DFT results

We ran DFT-PBEsol on a Ni$_\text{Ag}$ center in BaAgSb in P6$_{3}$/mmc, no. 194 (1 of 8 replaced) and found that its ΔE$_{sub}$ is 0.71 eV.

When the (001) Ta$_{5}$Sb$_{4}$ surface in I4/m, no. 87 (film thickness 7.0 Å) is calculated with PET-OMat-S (machine-learned potential), the surface formation energy is 1.56 J m⁻².

When W$_{2}$TiMoS$_{8}$ in P3m1, no. 156 is calculated with r2SCAN+D3(BJ)+SOC, the DOS within ~0.4 eV of E$_{F}$ is 0.137 states/eV per atom.

We ran hybrid DFT (HSE06) on YSc$_{2}$Hf$_{3}$Ir$_{6}$ in Immm, no. 71 and found that its calculated band-gap energy is 0.00 eV.

We ran rVV10 on an isolated sheet of PtVMoSe$_{6}$ in Cm, no. 8 (2-layer-thick film) and found that its energy of cleavage is 0.60 J m⁻².

We ran BEEF-vdW on the (10-10) surface of TiMoC2 in R-3m (5.3 Å film) and found that its WF is 4.39 eV.

When the (110) MgAg$_{2}$Cu surface in Fm$\bar{3}$m, no. 225 (film thickness 4.4 Å) is calculated with MACE-MPA-0 (machine-learned potential), the surface formation energy is 0.78 J m⁻².

We ran HISS on a (001) film of Au2Ga5 (about 10 Å thick (on the ordered crystal's own axes), with Ag for the outermost Au) and found that its DOS within ~0.2 eV of E$_{F}$ is 0.276 states/eV per atom.

When TaNbNiSi$_{2}$ in Cm, no. 8 is calculated with DFT-PBEsol, the compression modulus is 223 GPa.

When a neutral Co vacancy in HCoO2 in R-3m (64-atom cell, from the pure elements) is calculated with DFT-PBEsol (remark: doubtful: the cell's symmetry or starting geometry may have kept it from a lower structure), the formation enthalpy is 3.03 eV.

We ran DFT (LDA) on Au$_{3}$In in Pmmn, no. 59 and found that its DOS within ~0.4 eV of E$_{F}$ is 0.317 states/eV per atom.

We ran DFT (r2SCAN) on the (11$\bar{2}$0) Hf$_{2}$VCN$_{2}$ surface in P3m1, no. 156 (film thickness 6.3 Å) and found that its DOS within ~0.2 eV of E$_{F}$ is 0.481 states/eV per atom.

When the (100) CaZn$_{2}$GaAl surface in I$\bar{4}$m2, no. 119 (film thickness 6.1 Å) is calculated with DFT-PBEsol, the surface formation energy is 1.12 J m⁻².

When a Ga$_\text{Pd}$ center in CsPdCl$_{3}$ in Ibam, no. 72 (1 of 8 replaced) is calculated with DFT (r2SCAN) (remark: doubtful: this method may have relaxed the cell to another structure than the given one), the calculated max. energy gap near E$_{F}$ is 0.408 eV and the calculated HOMO-LUMO gap is 0.406 eV.

We ran DFT-PBEsol on the (10-10) surface of Sc4RhPt2Zn in R-3m (4.0 Å film) and found that its WF is 3.27 eV.

When an In$_\text{Sn}$ center in CaCuSn in Pnma, no. 62 (1 of 8 replaced) is calculated with HSE12s, the DOS within ~0.4 eV of E$_{F}$ is 0.358 states/eV per atom.

We ran rMS-RPBEl on a Bi$_\text{Si}$ center in Ni$_{6}$SiSb in P4/mmm, no. 123 (1 of 4 replaced) (remark: doubtful: it includes the strain energy of another functional's geometry) and found that its ΔE$_{sub}$ is 2.92 eV.

When a v$_\text{In}^{×}$ center in InGa$_{2}$P$_{3}$ in P$\bar{4}$m2, no. 115 (24-site supercell) is calculated with DFT-PBEsol (remark: doubtful), the total magnetization of the cell is 0.246 μB and the maximum local spin moment is 0.075 μB.

When the (001) Sc$_{5}$Bi$_{4}$Se surface in I4/mmm, no. 139 (film thickness 14.6 Å) is calculated with HISS (remark: doubtful: it includes the strain energy of another functional's geometry), the surface formation energy is 0.54 J m⁻².

We ran DFT (LDA) on the (110) Co$_{4}$AgAl$_{5}$ surface in P4/mmm, no. 123 (film thickness 8.0 Å) and found that its DOS within ~0.2 eV of E$_{F}$ is 0.627 states/eV per atom.

We ran r2SCAN+rVV10 on the (110) Sc$_{2}$FePt surface in P4/mmm, no. 123 (film thickness 6.7 Å) and found that its DOS within ~0.2 eV of E$_{F}$ is 0.804 states/eV per atom, its spin polarization around the Fermi energy is -16.76 % and its maximum local spin moment is 2.663 μB.

We ran DFT (r2SCAN) on the (010) ScVO$_{4}$ surface in P2/c, no. 13 (film thickness 10.4 Å) and found that its mean nearest-neighbour distance is 1.798 angstrom, its slab thickness between the outermost nuclei is 9.640 angstrom and its closest atom–atom distance is 1.678 angstrom.

We ran optB88-vdW on the (110) RuRh$_{4}$Al$_{5}$ surface in P4/mmm, no. 123 (film thickness 8.4 Å) and found that its DOS within ~0.2 eV of E$_{F}$ is 0.542 states/eV per atom.

When the (11$\bar{2}$0) Pb$_{4}$CdS$_{3}$Se$_{2}$ surface in R3m, no. 160 (film thickness 4.2 Å) is calculated with DFT-PBEsol, the calculated lowest direct bandgap is 1.884 eV.